Calculations on a C atom (bonded to 1 H at 1.08 Å and 3 Si at 2.00 to 2.01 Å; 0.5 Å into the amorphous SiO2 from the interface at the Si face (0001) of 4H-SiC) in a stack of SiO2 on the polar faces of 4H-SiC (model 2) with hybrid DFT (HSE06) (remark: one small model of the interface) yield an intrinsic-atomic-orbital (IAO) charge of C (ground state) of -0.77 e.

With r²SCAN+rVV10 on rescaled rev-vdW-DF2 geometries, we obtain for N in place of one Ti atom 4.5 Å below the Ti(0001) surface (N relaxes off the site) (remark: the same calculation in rev-vdW-DF2 missed its lab check on pure metals; magnetic, but relaxed without spin) a substitution energy (N taken from gaseous NH3 minus 3/2 H2, Ti returned to solid Ti) of -0.48 eV.

Calculations on Ta-substituted 2H-WS2 (P63/mmc, 2% of W replaced, N_Ta = 3.7×10²⁰ cm⁻³) (layered bulk, periodic dopants (q = 0), undoped r2SCAN+rVV10 cell, w/o SOC) with r²SCAN on r²SCAN+rVV10 geometries (remark: not checked against measurements) yield an energy of the conduction valley at 0.25 of the way from K to H relative to the band edge (undoped host) of 0.169 eV and a change on doping in the energy of the conduction valley at 0.25 of the way from K to H relative to the band edge of 0.005 eV.

Calculations on a Si₂Ge-back-bonded Ge dangling bond near the interface of SiO2 with strain-free Si0.25Ge0.75(001) (0.9 Å into the Si0.25Ge0.75 from interface 1, total charge 0, reaction: Ge-H → bare Ge + H in a nearby bond) with r²SCAN + transition-state theory with a kT/h prefactor (remark: one path at one site in one model; the same calculation in HSE06 missed its lab check) yield a log10 of the zero-point-corrected forward rate per second (at 125 °C) of -13.5 and a log10 of the zero-point-corrected forward rate per second (at 400 °C) of -2.5.

Calculations on the dissociation step Mo(NH)(OH)Cl(ad) → Mo(NH)Cl(ad) + OH(ad) on β-Mo2N(001) with mixed Mo/N termination with optB88-vdW//rev-vdW-DF2 (remark: the same calculation in rev-vdW-DF2 missed its lab check) yield an activation barrier from the adsorbed reactant of 0.61 eV.

Calculations on magnesium-doped ZrO2 in the polar Pca2_1 phase, Mg on 3.12% of cation sites with compensating V_O on 1.56% of O sites (biaxially strained (+1%) (001) film, single Zr31MgO63 SQS, coherent polarization reversal, O-crossing path through Pbcm (cation planes traversed)) with HSE06 on r²SCAN+rVV10 geometries (remark: not checked against measurements) yield a switching barrier of 164.1 meV per formula unit.

With r²SCAN-D4//ωB97X-D3(BJ), we obtain for the gas-phase ion-pair formation e⁻ + MgCl(NH2) → Mg(NH2)⁺ + Cl⁻ + e⁻ (remark: not checked against measurements) a thermochemical threshold energy at 0 K of 8.40 eV.

Calculations on hydrogen at an interstitial site (H_{i}) in cubic GaSb (most stable configuration of each charge state) with DD-r²SCAN (remark: not checked against measurements) yield a lowest principal value of the elastic dipole (positive if it expands the crystal) (charge +1, Fermi level at the valence band top) of 4.5 eV, a middle principal value of the elastic dipole (positive if it expands the crystal) (charge +1, Fermi level at the valence band top) of 4.5 eV and a highest principal value of the elastic dipole (positive if it expands the crystal) (charge +1, Fermi level at the valence band top) of 7.2 eV.

Calculations on the reaction triazole → C2H2N3* + H* (by N-H scission; triazole = 1,2,4-triazole) on amorphous Al2O3 surface bearing 7.2 OH groups per nm² (cell footprint 1.11 nm²) with rev-vdW-DF2//r²SCAN+rVV10 (remark: r2SCAN+rVV10 missed its lab check on barriers; one patch of a glass that a learned potential made; other bonds change too; the slab has a lower form) yield a transition-state energy (relative to the separated reactants) of -0.62 eV.

Calculations on the gas-phase dissociative ionization e⁻ + AlCl2(dmp) → AlCl(dmp) + Cl⁺ + 2 e⁻ (dmp: 3-dimethylaminopropyl) with B2GP-PLYP-D3(BJ)//ωB97X-D3(BJ) (remark: not checked against measurements) yield a thermochemical threshold energy at 0 K of 18.29 eV.

With rev-vdW-DF2, we obtain for AlH3Cl* → AlH3* + Cl* on Al/Sc-terminated Al3Sc(111) (remark: this method missed its lab check) an activation barrier from the adsorbed reactant of 0.25 eV.

With harmonic transition-state theory on r²SCAN+rVV10//rev-vdW-DF2, we obtain for the surface step MoO2Br2* + Zn* → MoO2Br* + ZnBr* on the (110) face of molybdenum (remark: the same calculation in rev-vdW-DF2 missed its lab check on barriers; only an estimate, as no saddle converged) a log10 of the forward rate constant in s⁻¹ (200 °C, per site at unit coverages) of -3.3, a log10 of the forward rate constant in s⁻¹ (300 °C, per site at unit coverages) of -0.5, a log10 of the forward rate constant in s⁻¹ (400 °C, per site at unit coverages) of 1.6 and a log10 of the backward rate constant in s⁻¹ (300 °C, per site at unit coverages) of 2.6.